First-principles data

Crystal  Symmetry  Case  Method  Remark  Result
non-polar orthorhombic (Pbcn) HfO2 with Al on 6.25% of the cation sites and compensating vacancies on 1.56% of the O sites, with the dopants filling adjacent cation planes in turn, normal to the polar phase's b axis  -  no applied stress or strain, modeled with a Hf30Al2O63 cell  HSE06 on r²SCAN+rVV10 geometries  not checked against measurements  energy relative to the polar Pca21 phase -9.4 meV per formula unit
bare (100) face of TiN  -  Cl atom (bonded to Ti of the surface) of reacted SiCl4 (split into Cl3Si (on Ti) and Cl (on Ti)), θ = 0.86 nm⁻²  RPBE ΔSCF on r²SCAN+rVV10 geometries  its lab check passed, but had no case like this; other products may be lower  core-level Cl 2p3/2 binding energy (from the Fermi level, calibrated to one measured line) 197.94 eV
reactant complex (RC) for the addition reaction RuOF4 + NH3 → Ru(NH2)(OH)F4 in the gas phase  -  spin multiplicity 1  r²SCAN-D4//ωB97X-D3(BJ)  not checked against measurements  enthalpy at 298 K relative to the separated reactants -98.7 kJ/mol
non-crystalline In-Ga oxide of metal composition In:Ga = 1:1  -  Ga atom (bonded to 5 O; 3.18 Å from the defect) at an O vacancy (charge +2; the missing O was bonded to 1 In and 2 Ga; nearest metals In at 2.1 Å, Ga at 2.2 Å, Ga at 2.3 Å, Ga at 2.7 Å and Ga at 3.2 Å)  r2SCAN meta-GGA  not checked against measurements; a learned potential made the glass; includes a lasting rearrangement of the glass; without the cell's charged background, about 0.2 eV higher per unit of positive charge; with the core hole its sign may differ  initial-state Ga 1s binding-energy shift (relative to its element's mean in the defect-free film) -0.38 eV; initial-state Ga 1s binding-energy shift (relative to the same atom without the defect) -0.17 eV
bare (110) face of NiAl  -  surface Ni atom (bonded to 6 Al and 4 Ni, and to I of the adsorbate; 0.2 Å below the adsorbate-free surface's top heavy atom; one of 3 alike) beside reacted TiI4 (split into I3Ti (on Ni) and I (on Al and Ni)), θ = 1.08 nm⁻²  RPBE ΔSCF on r²SCAN+rVV10 geometries  its lab check passed, but had no case like this; other products may be lower  core-level Ni 2p3/2 binding energy (from the Fermi level, calibrated to one measured line) 852.62 eV; core-level Ni 2p3/2 binding-energy shift (relative to the substrate's own line) -0.25 eV
Ir(111) with one fcc-bound O atom per four top-layer Ir atoms (2×2 periodicity)  -  surface Ir atom (bonded to H and 9 Ir; 1.2 Å below the adsorbate-free surface's top heavy atom) beside adsorbed atomic H, θ = 0.98 nm⁻²  r²SCAN on r²SCAN+rVV10 geometries  -  Bader charge of Ir (ground state) -0.02 e; Bader charge of Ir (with the core hole, counting its charge) -0.21 e
Ga_Ti substitutional defect in amorphous Ti42C17N41  -  averaged over sites  RPBE on r²SCAN geometries  not checked against measurements; a learned potential made the glass  substitution energy (against bulk Ga and bulk Ti) 3.62 eV
monoclinic ZrO2(-111), hydroxylated (4.5 bridging OH per nm²)  -  reaction [C2H3O2]* + Ru(tmm)(CO)3 → [C2H3O2]Ru(tmm)(CO)2* + CO (Ru(tmm)(CO)3 = tricarbonyl(trimethylenemethane)ruthenium) at a full inhibitor layer of acetic acid (bound by AcOH + OH* → C2H3O2* + H2O; 4.5 per nm²), less one molecule per cell,, cell footprint 1.33 nm²  r²SCAN+rVV10  not checked against measurements  reaction energy (from the separated reactants to the adsorbed products) 0.28 eV; reaction energy (from the separated reactants to the separated products) 0.90 eV
zincblende BP  F-43m  phosphorus-site fluorine  DD-RSH-CAM  -  highest stable charge 1 e; lowest stable charge -1 e
non-crystalline In-Zn oxide of metal composition In:Zn = 1:5  -  Zn atom (bonded to 4 O; 3.84 Å from the defect) at interstitial H (charge +1; as a hydroxyl; nearest metals Zn at 2.4 Å, Zn at 2.5 Å, Zn at 2.5 Å, Zn at 2.6 Å and Zn at 2.7 Å)  HSE06 on r²SCAN geometries  such values missed their lab check; a learned potential made the glass; includes a lasting rearrangement of the glass  quadrupole coupling C_Q of ⁶⁷Zn -16.4 MHz
gaseous MoO2Cl2(OH2)  -  name: aquadichlorodioxomolybdenum  ωB97M-V//ωB97X-D3(BJ)  -  change in the cation's energy on relaxing from the neutral's geometry -1.08 eV; change in the anion's energy on relaxing from the neutral's geometry (the anion is in loosely held pieces) -1.37 eV
elementary step SiClN(CH3)2* → SiN(CH3)2* + Cl* on the Si-terminated (210) surface of TiSi (cell with b < c < a)  -  -  RPBE//rev-vdW-DF2  -  activation barrier from the adsorbed reactant 0.31 eV
isolated neutral O–Y diatomic system  -  lowest state found, head-on (180° c.m. scattering), c.m. energies  scalar-relativistic r²SCAN  not checked against measurements  distance of closest approach (at 1000 eV) 0.4301 Å; distance of closest approach (at 3000 eV) 0.2796 Å
Co-doped monoclinic ZrO2 (P21/c) with Co on 6.25% of cation sites and charge-compensating vacancies on 3.12% of O sites  -  zero stress, one Zr30Co2O62 special quasirandom structure (SQS)  r²SCAN+rVV10  not checked against measurements  mean optical permittivity 4.85
HCl adsorbed on tetragonal MoSi2(110) with mixed Mo/Si termination  -  -  optB88-vdW//rev-vdW-DF2  the same calculation in rev-vdW-DF2 missed its lab check on binding energies; some starts fell apart, so it may be short-lived  harmonic free energy of adsorption at 10 Pa (200 °C) 0.51 eV; harmonic free energy of adsorption at 10 Pa (300 °C) 0.71 eV; harmonic free energy of adsorption at 10 Pa (400 °C) 0.91 eV
Si–O bond cleavage in Si(OH)3-OSi(OH)3 (SiO2 cluster model) by HF with HCl in aqueous solution  -  reactants plus 3 explicit H2O, preformed etchant complex conc. 1 M, associative mechanism  LC-ωPBE-D3(BJ)/SMD//B3LYP-D4  this method missed its lab check  Gibbs energy barrier at 25 °C (largest rise from the reactants or any minimum reached first) 53.5 kJ/mol; log10 of the Eyring rate per bond in s⁻¹ (25 °C, 1 mol/L of preassociated etchant) 3.4
the aqueous cleavage of the Si-O bond of Si(OH)2-O in the ring Si(OH)2O(SiH2O)3 (a cluster model of SiO2) by HF with H3O⁺  -  3 further explicit waters, etchant at 1 mol/L, its parts already together, associative path  r²SCAN-D4/SMD//B3LYP-D4  this method missed its lab check; the change with temperature is unreliable  log10 of the Eyring rate per bond in s⁻¹ (80 °C, 1 mol/L of preassociated etchant) 2.8
a shorted capacitor of wurtzite AlN (0001) between Al(111) electrodes  -  10 cation planes thick, fcc Al strained to fit the film, abrupt single-domain model  RPBE on r²SCAN+rVV10 geometries  not checked against measurements; an electrode reconstructed  out-of-plane electric field in the film (negative if it opposes the polarization) 0.3 MV/cm
In2O3 (cubic, Ia-3) with 4.17% Cl occupancy of the O sublattice (1.9×10²¹ cm⁻³)  -  without spin-orbit coupling, periodic arrangement of neutral dopant atoms, undoped bulk r2SCAN cell dimensions  TASK on r²SCAN geometries  not checked against measurements  number of free electrons per dopant 1
hydroxylated α-Al2O3(0001), with 15.3 bridging OH per nm²  -  reaction O-H* + Si(OEt)4 → O-Si(OEt)3* + EtOH (first ligand exchange), 1.37 nm² cell  r²SCAN+rVV10  this method missed its lab check on barriers; a lower path may exist; the saddle covers only part of the step  activation barrier (from the adsorbed state) 0.88 eV; transition-state energy (relative to the separated reactants) -0.19 eV; reverse barrier (from the adsorbed products) 1.36 eV; overall barrier (largest rise from any state to a later one, desorption included) 0.88 eV
CH3Cl(ads) → CH3(ads) + Cl(ads) on the Mo(111) surface  -  -  harmonic transition-state theory on r²SCAN+rVV10//rev-vdW-DF2  the same calculation in rev-vdW-DF2 missed its lab check on barriers  log10 of the forward rate constant in s⁻¹ (200 °C) 10.3; log10 of the forward rate constant in s⁻¹ (300 °C) 10.6; log10 of the forward rate constant in s⁻¹ (400 °C) 10.8; log10 of the backward rate constant in s⁻¹ (300 °C, per site at unit coverages) -12.6; log10 of the reaction probability per collision from the gas (300 °C) 0.0
wurtzite GaN with 16.7% Zn and 16.7% Ge on the cation sublattice  -  zero stress, one Ga32Zn8Ge8N48 special quasirandom structure (SQS)  DFT-LDA  not checked against measurements  longitudinal sound speed along c at open circuit 7.94 km/s
IrSn4  I41/acd  r2SCAN structure  r2SCAN meta-GGA  -  product ρλ of resistivity and mean free path (constant mean free path, along a) 20.5 ×10⁻¹⁶ Ω m²; product ρλ of resistivity and mean free path (constant mean free path, along c) 28.3 ×10⁻¹⁶ Ω m²; product ρλ of resistivity and mean free path (constant mean free path, from the conductivity's mean over directions) 22.6 ×10⁻¹⁶ Ω m²
Si(100)-(2×1), with one NH2 and one H on each dimer, and every NH2 on the same side of the row  -  reaction Si-H* + aniline → Si-NHPh* + H2, 1.18 nm² cell  HSE06-D3(BJ)//r²SCAN+rVV10  r2SCAN+rVV10 missed its lab check on barriers  activation barrier (from the adsorbed state) 1.98 eV; transition-state energy (relative to the separated reactants) 1.24 eV